Simulation summary

crystal	space group	method	electrons per atom (filled shells, In 5s)	band centre from the Fermi level (filled shells, In 5s) [eV]	electrons per atom (filled shells, In 5p)	electrons per atom (filled shells, Sn 5s)	band centre from the Fermi level (filled shells, Sn 5s) [eV]	electrons per atom (filled shells, Sn 5p)
orthorhombic Bi2SnIn5	Pbam	r2SCAN+rVV10	1.4	-4.44	1.6	1.7	-6.52	2.2